DFT results

Formula, Case, Functional, Remark, Result
amorphous In-Zn mixed oxide with a molar In-to-Zn ratio of 5:1, "random atom, in the absence of defects", HSE06 ΔSCF on r2SCAN geometries, not checked against measurements; a learned potential made the glass, mean In 3d binding energy of 14 sites minus that of all In atoms in the defect-free film -0.07 eV; In 3d core-level binding energy shift relative to the In average in the defect-free film (minimum over 14 sites) -0.43 eV; In 3d BE shift vs. the defect-free film's In mean (highest of 14 sites) 0.32 eV; 1-sigma scatter of the indium 3d core-electron binding energy shift (ΔCEBE) across 14 sites 0.24 eV; ΔE_B(In 3d) relative to the In average in the defect-free film (mean of the 3 sites coordinated to 5 O) 0.09 eV; ΔE_B(In 3d) relative to the In average in the defect-free film (mean of the 11 sites coordinated to 6 O) -0.11 eV
amorphous In-Ga mixed oxide with a molar In-to-Ga ratio of 2:1, "In atom (neighbours O at 2.08, 2.09, 2.14 and 2.19 Å; H at 1.83 Å; nearest metal In at 3.29 Å; 1.83 Å from the defect) at two interstitial H from a split H2 (charge 0; as one H on metal and a hydroxyl; the metals nearest to either H are In at 1.8 Å, Ga at 2.6 Å, In at 2.7 Å, In at 2.7 Å and In at 2.8 Å)", HSE06 ΔSCF on r2SCAN geometries, not checked against measurements; a learned potential made the glass, "In 3d chemical shift in binding energy, referenced to the average of all In sites in the defect-free film -0.10 eV"
amorphous In-Ga-Zn oxide (In:Ga:Zn = 1:1:4), "In atom (with a share of the trapped electrons; neighbours O at 2.07, 2.11 and 2.19 Å; nearest metal In at 2.75 Å; 4.09 Å from the defect) at interstitial H (charge -1; as a hydroxyl; nearest metals Zn at 2.5 Å, In at 2.6 Å, Zn at 2.9 Å, In at 2.9 Å and Zn at 3.4 Å)", r2SCAN ΔSCF, "not checked against measurements; a learned potential made the glass; metals trap two of the electrons, and in HSE06 such forms are almost never as stable as charge +1; includes a lasting rearrangement of the glass; without the cell's charged background, about 0.2 eV higher per unit of positive charge", "In 3d chemical shift in binding energy, referenced to the average of all In sites in the defect-free film -0.09 eV"
amorphous In-Ga mixed oxide with a molar In-to-Ga ratio of 1:2, "In atom (neighbours O at 2.05, 2.06, 2.10, 2.18 and 2.27 Å; nearest metal Ga at 3.25 Å; 2.58 Å from the defect) at interstitial H (charge +1; as a hydroxyl; nearest metals Ga at 2.4 Å, In at 2.6 Å, Ga at 3.1 Å, Ga at 3.2 Å and In at 3.2 Å)", LAK ΔSCF on r2SCAN geometries, "not checked against measurements; a learned potential made the glass; includes a lasting rearrangement of the glass; without the cell's charged background, about 0.2 eV higher per unit of positive charge", "In 3d chemical shift in binding energy, referenced to the average of all In sites in the defect-free film 0.26 eV"
"In-Ga-Zn oxide (amorphous, 2:1:2 metal atomic ratio)", "In atom (neighbours O at 2.02, 2.11, 2.14 and 2.23 Å; nearest metal Ga at 2.95 Å; 2.4 Å from the defect) at an O vacancy (charge +2; the missing O was bonded to 2 In and 1 Ga; nearest metals Ga at 2.0 Å, In at 2.4 Å, In at 2.4 Å, Zn at 3.1 Å and Ga at 3.3 Å)", r2SCAN ΔSCF, "not checked against measurements; a learned potential made the glass; without the cell's charged background, about 0.2 eV higher per unit of positive charge", "In 3d chemical shift in binding energy, referenced to the average of all In sites in the defect-free film 0.97 eV"
amorphous In-Zn mixed oxide with a molar In-to-Zn ratio of 1:2, "In atom (neighbours O at 2.09, 2.17, 2.17, 2.20 and 2.22 Å; nearest metal Zn at 2.93 Å), quenched, defect-free, sample ID 7", r2SCAN ΔSCF, not checked against measurements; a learned potential made the glass, "In 3d chemical shift in binding energy, referenced to the average of all In sites in the defect-free film 0.40 eV"
amorphous In-Ga-Zn oxide (In:Ga:Zn = 5:1:3), "In atom (neighbours O at 2.10, 2.12, 2.20 and 2.22 Å; H at 1.83 Å; nearest metal In at 3.04 Å; 1.83 Å from the defect) at an O vacancy with one H 2.5 Å away (charge -1; as H on metal; the missing O was bonded to 3 In and 1 Zn; the metals nearest to the vacant site are In at 1.6 Å, In at 1.8 Å, Zn at 2.7 Å, In at 2.7 Å and In at 3.3 Å)", LAK ΔSCF on r2SCAN geometries, "not checked against measurements; a learned potential made the glass; metals trap two of the electrons, and in HSE06 such forms are almost never as stable as charge +1; without the cell's charged background, about 0.2 eV higher per unit of positive charge", "In 3d chemical shift in binding energy, referenced to the average of all In sites in the defect-free film -0.39 eV"
amorphous In-Ga mixed oxide with a molar In-to-Ga ratio of 1:1, metal atom (of those within 4 Å) whose 1s level changes most at an O vacancy (charge +2), LAK ΔSCF on r2SCAN geometries, "not checked against measurements; a learned potential made the glass; without the cell's charged background, about 0.2 eV higher per unit of positive charge; some sites aren't minima in HSE06; some sites include a lasting rearrangement of the glass", "average In 3d chemical shift at 27 indium sites from the mean indium binding energy in the defect-free film 0.29 eV; lowest In 3d binding energy shift among 27 In sites with respect to the In average in the defect-free film -0.66 eV; E_b(In 3d, highest of 27 In sites) − E_b(In 3d, defect-free film mean) 0.88 eV; ΔE_B(In 3d) relative to the In average in the defect-free film (mean of the 4 sites coordinated to 4 O) 0.57 eV; ΔE_B(In 3d) relative to the In average in the defect-free film (mean of the 16 sites coordinated to 5 O) 0.37 eV; ΔE_B(In 3d) relative to the In average in the defect-free film (mean of the 7 sites coordinated to 6 O) -0.05 eV"
amorphous-phase InGaZnO₄, "In atom (with a share of the trapped electrons; neighbours O at 2.14, 2.18, 2.30 and 2.32 Å; nearest metal Ga at 2.61 Å; 1.52 Å from the defect) at an O vacancy with one H 2.6 Å away (charge -1; as H on metal; the missing O was bonded to 1 In, 1 Ga and 1 Zn; the metals nearest to the vacant site are In at 1.5 Å, Ga at 1.6 Å, Ga at 2.6 Å, Ga at 3.5 Å and Ga at 3.6 Å)", LAK ΔSCF on r2SCAN geometries, "not checked against measurements; a learned potential made the glass; the structure isn't a minimum in HSE06; metals trap two of the electrons, and in HSE06 such forms are almost never as stable as charge +1; without the cell's charged background, about 0.2 eV higher per unit of positive charge", "In 3d chemical shift in binding energy, referenced to the average of all In sites in the defect-free film -0.45 eV"
"In-Ga-Zn oxide (amorphous, 1:4:1 metal atomic ratio)", "In atom (with a share of the trapped electrons; neighbours O at 2.07, 2.19, 2.24 and 2.32 Å; nearest metal Ga at 2.61 Å; 3.93 Å from the defect) at interstitial H (charge -1; as a hydroxyl; nearest metals Ga at 2.3 Å, Ga at 2.4 Å, Ga at 2.6 Å, Ga at 2.7 Å and Ga at 2.8 Å)", LAK ΔSCF on r2SCAN geometries, "not checked against measurements; a learned potential made the glass; metals trap two of the electrons, and in HSE06 such forms are almost never as stable as charge +1; includes a lasting rearrangement of the glass; without the cell's charged background, about 0.2 eV higher per unit of positive charge", "In 3d chemical shift in binding energy, referenced to the average of all In sites in the defect-free film -0.58 eV"
"In-Ga-Zn oxide (amorphous, 1:3:2 metal atomic ratio)", "In atom (with a share of the trapped electrons; neighbours O at 2.07, 2.19 and 2.20 Å; nearest metal Ga at 2.54 Å; 2.72 Å from the defect) at interstitial H (charge -1; as a hydroxyl; nearest metals Ga at 2.4 Å, Ga at 2.7 Å, Ga at 2.7 Å, In at 2.7 Å and In at 2.8 Å)", LAK ΔSCF on r2SCAN geometries, "not checked against measurements; a learned potential made the glass; metals trap two of the electrons, and in HSE06 such forms are almost never as stable as charge +1; without the cell's charged background, about 0.2 eV higher per unit of positive charge", "In 3d chemical shift in binding energy, referenced to the average of all In sites in the defect-free film -0.11 eV"
"In-Ga-Zn oxide (amorphous, 3:1:2 metal atomic ratio)", "In atom (neighbours O at 2.04, 2.08, 2.18, 2.22 and 2.28 Å; nearest metal Zn at 3.14 Å; 2.27 Å from the defect) at an O vacancy (charge +2; the missing O was bonded to 4 In; nearest metals In at 2.3 Å, In at 2.4 Å, In at 2.5 Å, In at 2.6 Å and Ga at 3.5 Å)", LAK ΔSCF on r2SCAN geometries, "not checked against measurements; a learned potential made the glass; without the cell's charged background, about 0.2 eV higher per unit of positive charge", "In 3d chemical shift in binding energy, referenced to the average of all In sites in the defect-free film 0.59 eV"
"In-Ga-Zn oxide (amorphous, 1:2:1 metal atomic ratio)", "In atom (with a share of the trapped electrons; neighbours O at 2.06, 2.15, 2.33 and 2.64 Å; nearest metal Zn at 2.53 Å; 3.44 Å from the defect) at interstitial H (charge -1; as a hydroxyl; nearest metals Zn at 2.3 Å, Zn at 2.4 Å, Ga at 2.6 Å, Zn at 2.8 Å and Ga at 3.1 Å)", HSE06 ΔSCF on r2SCAN geometries, "not checked against measurements; a learned potential made the glass; metals trap two of the electrons, and in HSE06 such forms are almost never as stable as charge +1; without the cell's charged background, about 0.2 eV higher per unit of positive charge", "In 3d chemical shift in binding energy, referenced to the average of all In sites in the defect-free film -0.39 eV"
"In-Ga-Zn oxide (amorphous, 5:1:6 metal atomic ratio)", "In atom (neighbours O at 2.01, 2.06, 2.11 and 2.16 Å; nearest metal Zn at 2.92 Å; 2.59 Å from the defect) at an O vacancy (charge +2; the missing O was bonded to 2 In and 1 Ga; nearest metals Ga at 1.8 Å, In at 2.4 Å, In at 2.6 Å, Zn at 3.2 Å and In at 3.5 Å)", LAK ΔSCF on r2SCAN geometries, "not checked against measurements; a learned potential made the glass; without the cell's charged background, about 0.2 eV higher per unit of positive charge", "In 3d chemical shift in binding energy, referenced to the average of all In sites in the defect-free film 0.64 eV"
amorphous In-Ga mixed oxide with a molar In-to-Ga ratio of 1:5, "In atom (with a share of the trapped electrons; neighbours O at 2.17, 2.22, 2.24, 2.31 and 2.31 Å; nearest metal Ga at 2.66 Å; 3.66 Å from the defect) at interstitial H (charge -1; as a hydroxyl; nearest metals Ga at 2.4 Å, Ga at 2.6 Å, Ga at 2.7 Å, Ga at 2.7 Å and Ga at 2.8 Å)", HSE06 ΔSCF on r2SCAN geometries, "not checked against measurements; a learned potential made the glass; metals trap two of the electrons, and in HSE06 such forms are almost never as stable as charge +1; without the cell's charged background, about 0.2 eV higher per unit of positive charge", "In 3d chemical shift in binding energy, referenced to the average of all In sites in the defect-free film -0.36 eV"
β-Ga₂O₃, "In_Ga–Ti_Ga center, charge +1, on the Ga site with 6 O at 1.94 to 2.07 Å, atom: In with 6 O at 2.06 to 2.22 Å, part of the defect", r2SCAN ΔSCF, "such values missed their lab check, which had only other elements", "In 3d binding energy minus that of indium substituting for gallium in charge state 0 0.51 eV; initial-state component of the In 3d XPS chemical shift, referenced to indium substituting for gallium in the 0 charge state 0.54 eV; In 3d XPS shift due to final-state effects (referenced to indium substituting for gallium in the 0 charge state) -0.03 eV"